We ran r2SCAN+U on MgMnO3 (R-3) and found that its min ω_opt(Γ) is 261 cm^-1.
We ran r2SCAN on orthorhombic perovskite NdVO3 and found that its min ω_opt(Γ) is 91 cm^-1.